Simulation summary

crystal	system	functional	remark	result
F adsorbed on Ir(100)	1.7 F atoms/nm², most stable site	RPBE on rescaled rev-vdW-DF2 geometries	the same calculation in rev-vdW-DF2 missed its lab check on pure metals; the real surface reconstructs, unlike this one	adsorption energy (F taken from gaseous HF minus ½ H2, negative if exothermic) 0.24 eV
clean GaAs (111)B substrate with the (2×2) surface structure	reaction As4(g) → As4* (adsorption of a growth species), 1.66 nm² cell	RPBE//r2SCAN+rVV10	not checked against measurements	adsorption energy (negative if bound) 0.27 eV
adatom of sulfur on the Mo₃Si(110) surface terminated by silicon atoms	1.5 S atoms/nm², most stable site	RPBE on rescaled rev-vdW-DF2 geometries	the same calculation in rev-vdW-DF2 missed its lab check on pure metals	adsorption energy (S taken from gaseous H2S minus H2, negative if exothermic) -1.38 eV
N(ads) on the (Si,Ti)-terminated (210) face of TiSi	axes b < c < a, 1.0 N atoms/nm², most stable site	r2SCAN+rVV10 on rescaled rev-vdW-DF2 geometries	the same calculation in rev-vdW-DF2 missed its lab check on pure metals	adsorption energy (N taken from gaseous NH3 minus 3/2 H2, negative if exothermic) -0.29 eV
one H2O molecule on free-standing graphene with a four-atom hole (one C and its three neighbours)	-	RPBE-D3(0) on r2SCAN+rVV10 geometries	r2SCAN+rVV10 missed its lab check on the few such cases measured	adsorption energy (in its physisorption well, negative if bound) -0.165 eV